Task: estimate the r2SCAN+rVV10 result for magnesium-doped wurtzite ZnO (41.7% of cation sites) (unstressed, disorder represented by a single Zn28Mg20O48 quasirandom cell) (remark: not checked against measurements).
Answer: unit-cell edge length a 3.243 Å and c 5.144 Å

Q: What does r2SCAN+rVV10 give for rock salt-type AlN:Zn,Zr (8.33% Zn, 8.33% Zr, relative to all cations) (unstressed, disorder represented by a single Al40Zn4Zr4N48 quasirandom cell) (remark: not checked against measurements)?
A: The unit-cell edge length a is 4.127 Å.

Q: What does DFT-r2SCAN give for layered hexagonal (held flat) Al0.75Sc0.25N with Zr on 6.25% of the cation sites and compensating vacancies on 2.08% of the cation sites (stress-free, one quasi-random Al32Sc12Zr3N48 cell) (remark: not checked against measurements)?
A: The unit-cell edge length a is 3.431 Å and the c is 4.312 Å.

Task: estimate the DFT (LDA) result for BaTiO3 (perovskite, 8 f.u. cell, 2 Sn in place of Ti) (unstressed Cm phase, single quasi-random configuration, pseudocubic frame with a ≤ b ≤ c) (remark: not checked against measurements).
Answer: unit-cell edge length a 3.972 Å, b-axis lattice constant 3.972 Å, lattice constant c 4.016 Å, V per formula unit 63.37 Å3, average bond angle at anions shared by neighboring octahedra 174.8 ° and largest absolute difference between a cell angle and 90° 0.1 °